Simulation summary

| crystal | symmetry | functional | formation energy from the elements [eV per atom] |
|---|---|---|---|
| GeP4S7 | P-3m1 | r2SCAN+rVV10 | 0.00 |